DFT results

Crystal, Space group, Case, Method, Remark, Substitution energy E_sub [eV]
Sn4As3P, Pm-3m, "point defect Sb_{Sn} (next to 6 As), 1/16 substitution", PBE, -, 0.18
pyrochlore Cd2Ta2O7, -, "point defect Li_{Cd}, 1/8 substitution", PBE, doubtful: it includes the strain energy of another functional's geometry, 0.53
TlCl, Cmcm, "point defect Br_{Cl}, 1/12 substitution", SevenNet-0 (machine-learned potential), -, 0.24
GeSiCSn, P3m1, "point defect Sb_{Sn}, 1/9 substitution", SevenNet-l3i5 (machine-learned potential), -, 0.51
cubic WO3, -, "point defect F_{O}, 1/24 substitution", PBE, doubtful: it includes the strain energy of another functional's geometry, -1.58
KNO3, R3m, "Sr substituting for K, 1 in 7", PBEsol, doubtful: it includes the strain energy of another functional's geometry, -1.14
HfSTe, P3m1, "Sb substituting for Te, 1 in 9", PBE+D3(BJ), -, 1.24
GeSiO4, C222_1, "point defect N_{O} (site 1 of 2), 1/16 substitution", r²SCAN, -, 4.96
Ta2TiC3, C2/m, "O substituting for C (next to 6 Ta), under -0.75% of biaxial strain in the (11-20) plane ({110} on the underlying cubic axes), 1 in 12", r2SCAN+rVV10, doubtful: it includes the strain energy of another functional's geometry, -2.20
W2SSe3, P3m1, "P substituting for S, 1 in 4", r²SCAN, doubtful: it includes the strain energy of another functional's geometry, 1.67
In4P3As, P1, "point defect Cd_{In} (site 1 of 4), 1/16 substitution", LDA, doubtful: it includes the strain energy of another functional's geometry, 0.89
Ga4AlSb5, Cm, "Se substituting for Sb (site 3 of 5), 1 in 15", PBE, doubtful: it includes the strain energy of another functional's geometry, -0.20
Ga3Al2As5, Cm, "point defect Bi_{As} (site 4 of 5), 1/15 substitution", PBE+D3(BJ), doubtful: it includes the strain energy of another functional's geometry, 1.23
TaNbC2, P3m1, "point defect Ti_{Ta} (site 1 of 3), 1/12 substitution", PBEsol, -, -0.79
Mg3Zn2O5, I4/mmm, "point defect Cd_{Mg} (site 1 of 2), 1/15 substitution", PBEsol, -, 3.99
trigonal Te, P3121, "As substituting for Te, 1 in 27", rev-vdW-DF2, doubtful, 0.16
Sc2O2Se, I4/mmm, "point defect I_{Se}, 1/5 substitution", PET-OMAD-S (machine-learned potential), -, 0.73
WMoO4, -, "point defect Ru_{Mo} in a sheet, 1/6 substitution", PBEsol, -, 4.77
Ge2Si3, Cm, "P substituting for Si (site 4 of 6), 1 in 18", SCAN, doubtful: it includes the strain energy of another functional's geometry, 0.44
Ti4S4TeSe3, -, "point defect P_{Se} in a sheet, 1/9 substitution", PBEsol, doubtful, 1.52
cubic Hf3N4, -, "point defect O_{N}, 1/16 substitution", r²SCAN, doubtful: it includes the strain energy of another functional's geometry, -1.76
In, Fm-3m, "Cd substituting for In, 1 in 27", optB86b-vdW, doubtful: it includes the strain energy of another functional's geometry, 0.12
Ba2SrTi3O9, P4mm, "Ga substituting for Ti (site 2 of 3), 1 in 6", optB86b-vdW, doubtful: it includes the strain energy of another functional's geometry, 5.78
TiMoS2Se2, P3m1, "As substituting for S (next to 3 Mo), 1 in 8", LDA, doubtful: it includes the strain energy of another functional's geometry, 1.88
HfSnSe4, P-3m1, "point defect I_{Se} (next to 3 Hf), 1/16 substitution", LDA, doubtful: it includes the strain energy of another functional's geometry, -0.07
PtS, P42/mmc, "N substituting for S, 1 in 16", rSCAN, doubtful: it includes the strain energy of another functional's geometry, 3.30
Ge7Si3, Cm, "point defect B_{Si} (site 1 of 3), 1/9 substitution", optB88-vdW, doubtful: it includes the strain energy of another functional's geometry, 0.85
TaW3Se4Te4, P3m1, "point defect Sb_{Te} (site 2 of 4), 1/12 substitution", PET-OMat-S (machine-learned potential), doubtful: it includes the strain energy of another functional's geometry, 0.83
Mn2Pd3Ni3, P-4m2, "point defect Cu_{Mn} (next to 4 Ni and 8 Pd), 1/8 substitution", MACE-MPA-0 (machine-learned potential), -, 0.50
C, Fd-3m, "Si substituting for C, 1 in 32", PBEsol, -, 3.78
γ-InSe, R3m, "point defect Zn_{In} (site 1 of 2), 1/14 substitution", PBE+D3, doubtful: it includes the strain energy of another functional's geometry, 0.47
NbWAlC, P6_3mc, "point defect Pb_{Al}, 1/8 substitution", PBEsol, -, 1.86